According to PBEsol ΔSCF on r2SCAN geometries, the Niᵢ defect in hexagonal GaN (charge 0, atom: N with 1 Ni at 1.87 Å and 3 Ga at 1.88 to 1.96 Å, 1.9 Å from the defect) (remark: such values missed their lab check) has a binding-energy shift of the N 1s photoemission peak from its position in the defect-free material of -0.41 eV.
At the r2SCAN+rVV10//rev-vdW-DF2 level, N2O adsorbed on Mo(110) precovered with 2.9 (CH3)3CN per nm² (1.75 nm² cell) (remark: the same calculation in rev-vdW-DF2 missed its lab check on clean surfaces; an adsorbed state may be short-lived; it may split as it lands) shows an adsorption energy, with more negative values meaning stronger binding of -2.61 eV.
At the HSE06 on r2SCAN geometries level, an O atom (bonded to 2 In, 1 Ga and 1 Zn; 3.49 Å from the defect) at interstitial H (charge -1; as a hydroxyl; nearest metals In at 2.5 Å, Zn at 2.6 Å, In at 2.7 Å, In at 2.7 Å and Zn at 2.8 Å) in a-InGaZnO (In:Ga:Zn = 1:2:1) (remark: such values missed their lab check; a learned potential made the glass; it may ionize in a larger cell; metals trap two of the electrons, and in HSE06 such forms are almost never as stable as charge +1; includes a lasting rearrangement of the glass; the sign means little, as η is near 1) shows a nuclear quadrupole coupling constant C_Q of ¹⁷O of 2.79 MHz.
At the DFT-HSE06 level, the W_Ge defect in diamond-cubic Ge in Fd-3m (at the measured lattice, charge -1, spin 1/2, about D2d symmetry, nucleus: W with 4 Ge at 2.44 to 2.45 Å, part of the defect and with the most spin) (remark: transition-metal guests' couplings missed their lab check; much of the isotropic part may be the PAW potential's error; the PAW potential made test molecules' isotropic parts too large; the orbital term is left out, and may be large; the isotropic part lacks core polarization; in a test radical the isotropic part was over 25% off the all-electron value) shows a ¹⁸³W A-tensor principal component with the smallest absolute value of -3.24 MHz, an intermediate-magnitude principal value of A(¹⁸³W) of -58.4 MHz and a largest-magnitude principal value of the ¹⁸³W hyperfine tensor of -58.4 MHz.
According to PBEsol on r2SCAN geometries, Ti on Os's site in Os in P63/mmc (remark: not checked against measurements) has a dissolution energy of Ti, referenced to bulk Ti of -1.05 eV.
At the BEEF-vdW on rev-vdW-DF2 geometries level, an ordered monolayer of the phosphonic acid C18H39O3P (R-PO(OH)2 → RPO3* + H2, R = octadecyl) on bare Ta(110) (3.72 molecules per nm², 2 per cell) (remark: not checked against measurements) shows an energy of reaction per attached molecule starting from the unfunctionalised substrate and the gas (negative if downhill) of -4.83 eV and a bare-surface work function Φ_0 of 5.01 eV.
According to r2SCAN ΔSCF on HSE06 geometries, an O atom (bonded to 1 H at 0.96 Å, 1 Ga at 1.85 Å and 1 Zn at 2.10 Å; bonded to the added H; 1.9 Å into the amorphous InGa3Zn2O8 from the interface) at a Ga vacancy with added H (charge -2; 1.6 Å into the amorphous InGa3Zn2O8 from the interface) in a stack of amorphous Al₂O₃ film on amorphous InGa₃Zn₂O₈ (remark: atoms' shifts narrowly missed their lab check; one small model of the interface; includes a wider rearrangement of the stack; atoms move off their sites) has an O 1s core-level shift relative to the same atom in the defect-free structure of 0.85 eV.
According to r2SCAN+rVV10, a free-standing (101) slab of tetragonal (P42/nmc) ZrO₂ with 6 cation layers (clean film indexed on a 3.6 × 3.6 × 5.2 Å cell, 1 Sn_Zr per 45 Å² surface supercell, dopants at the slab centre) (remark: not checked against measurements; the k-mesh can miss a band edge) has a mean IE of the two faces of 7.14 eV, an average electron affinity (EA) of the top and bottom surfaces of 2.86 eV and a calculated VBM–CBM gap (counting any surface states) of 4.3 eV.
At the DFT-r2SCAN level, a Ga atom (bonded to 4 O; 3.94 Å from the defect) at an O vacancy (charge +2; the missing O was bonded to 3 Ga; nearest metals Ga at 1.6 Å, Ga at 2.0 Å, Ga at 2.1 Å, Ga at 3.6 Å and Ga at 3.6 Å) in amorphous Ga₂O₃ (remark: not checked against measurements; a learned potential made the glass; includes a lasting rearrangement of the glass; without the cell's charged background, about 0.2 eV higher per unit of positive charge; with the core hole its sign may differ) shows a Ga 1s XPS binding energy shift (initial-state approximation) referenced to the mean of all Ga sites in the defect-free film of 0.13 eV and an initial-state ΔBE(Ga 1s) vs. the same atom without the defect of -0.17 eV.
At the DFT-r2SCAN level, an O atom (bonded to 1 In, 1 Ga and 1 Zn; 3.97 Å from the defect) at interstitial H (charge +1; as a hydroxyl; nearest metals Zn at 2.5 Å, In at 2.5 Å, Ga at 2.7 Å, In at 2.7 Å and In at 2.9 Å) in a-InGaZnO (In:Ga:Zn = 2:1:1) (remark: not checked against measurements; a learned potential made the glass; includes a lasting rearrangement of the glass; without the cell's charged background, about 0.2 eV higher per unit of positive charge; with the core hole its sign may differ) shows an O 1s XPS binding energy shift (initial-state approximation) referenced to the mean of all O sites in the defect-free film of -0.12 eV and an initial-state ΔBE(O 1s) vs. the same atom without the defect of 0.00 eV.
According to rev-vdW-DF2, the WCl₅ + Zn(C₂H₅)₂ reaction WCl₅(g) + 5 Zn(C₂H₅)₂(g) → W(s) + 5 Zn(C₂H₅)Cl(g) + 5 C₂H₄(g) + 5/2 H₂(g) (remark: this method missed its lab check, putting depositions too far uphill) has an electronic reaction energy ΔE_r of 0.03 eV, a reaction free energy at 200 °C with each gas at 1 bar of -4.88 eV, a reaction free energy at 300 °C with each gas at 1 bar of -5.74 eV and a reaction free energy at 400 °C with each gas at 1 bar of -6.61 eV.
At the DFT-PBEsol level, the band of the antisymmetric C-H stretch of CH3 bonded to N (2 modes per cell) at the reacting site before the step NMe2* → NMe* + CH3* (earlier: NMe2 is adsorbed alone) on adsorbate-free Ru(0001) (supercell cross-section 1.0 nm²) (remark: such values missed their lab check in r2SCAN+rVV10) shows an intensity-weighted average harmonic wavenumber of 2972 cm-1.
According to transition-state theory on rev-vdW-DF2 on r2SCAN+rVV10 geometries, one Ne atom in a-ZnSnO₃ (remark: not checked against measurements; a learned potential made the glass; uncertain by an order of magnitude or more; a real film may be far more permeable; in some cells the energy may include a settling of the glass, or the gas only turns or shifts at the saddle) has a base-10 logarithm of the dilute-gas permeability P in mol/(m s Pa) at 25 °C, median across 3 cells of -52.8, a base-10 logarithm of the dilute-gas permeability P in mol/(m s Pa) at 200 °C, median across 3 cells of -38.5 and a base-10 logarithm of the dilute-gas permeability P in mol/(m s Pa) at 400 °C, median across 3 cells of -31.2.
At the DFT-PBEsol level, a sodium adatom on aluminum (111) (remark: the same calculation in r2SCAN+rVV10 missed its lab check on metal adatoms) shows an adsorption energy relative to the free atom (negative = bound) of -1.524 eV.
According to DFT-HSE06, N_O-N_O in hexagonal La₂O₃ (defect charge +3, S = 1/2, O positions (4 × La, d_avg = 2.39 Å) and (4 × La, d_avg = 2.39 Å), approx. point symmetry -1 (C_i)) has a net unpaired spin on all lanthanum atoms combined of 0.07 electrons, a net unpaired spin on all nitrogen atoms combined of 0.83 electrons and a net unpaired spin on all oxygen atoms combined of 0.10 electrons.
According to DFT-r2SCAN, Si_Hf-N_O in ordered Hf₀.₅Zr₀.₅O₂ in Pc (polar orthorhombic phase, Hf and Zr in alternate (001) planes, charge +3, at a 3-fold site of O, C1 symmetry, local vibrational mode: the highest of 2) (remark: its lab check passed, but had no case like this) has an ω_harm of 964 cm-1, a harmonic vibrational frequency with the defect's ¹⁴N replaced by ¹⁵N of 944 cm-1 and a harmonic wavenumber for ²⁸Si → ³⁰Si isotopic substitution at the Si atom of the defect of 962 cm-1.